Computed values

Within LDA, Pb₅C₄Ge [#160] is found to have a density of states within about 0.2 eV of the Fermi level of 0.174 states/eV per atom. Within r2SCAN, NbTa₅N₃ [#8] (biaxial ε∥ = +1%, (001) plane) is found to have a density of states within about 0.2 eV of the Fermi level of 0.320 states/eV per atom, an energy relative to the unstrained cell of 4.449 meV/atom and a mean in-plane stress, positive in tension of 5.114 GPa.